First-principles data

Within DFT (r2SCAN), hexagonal C₃Ta₅ (P6₃/mcm) is found to have an average volume per atom of 12.5 A^3/atom.

Within Stillinger-Weber (force field), trigonal Cd₂S₂SeZn (P3m1) (+2.25% biaxial strain in the (0001) plane) is found to have an elastic strain energy of 10.53 meV atom⁻¹ and a mean in-plane stress (negative in compression) of 3.044 GPa.